The reaction PH2* → PH* + H* (decomposition of an adsorbed fragment; the group's H moves to a surface C atom that is bonded to its site) at the two atoms of one dimer (C-PH2 and bare C) on otherwise H-covered diamond(001)-2×1 (lateral cell area of 1.01 nm²) was studied in transition-state theory on ωB97M-V//r2SCAN+rVV10 (remark: r2SCAN+rVV10 missed its lab check on barriers), where its log10 k (k in s⁻¹) at 700 °C equals 9.1, its log10 k (k in s⁻¹) at 900 °C equals 9.8 and its log10 k (k in s⁻¹) at 1100 °C equals 10.3.
Within transition-state theory on r2SCAN+rVV10, the reaction Ti(NMe2)4 → Ti(NMe2)3* + NMe2* (dissociative adsorption) on bare Cu(100) (1.01 nm² cell) (remark: this method missed its lab check on barriers; crowded by its periodic images) is found to have a log₁₀ of the first-order rate constant for reaction from the adsorbed state, in s⁻¹, at 100 °C of 5.9, a log₁₀ of the first-order rate constant for reaction from the adsorbed state, in s⁻¹, at 200 °C of 7.4, a log₁₀ of the first-order rate constant for reaction from the adsorbed state, in s⁻¹, at 300 °C of 8.3 and a log₁₀ of the first-order rate constant for reaction from the adsorbed state, in s⁻¹, at 400 °C of 9.0.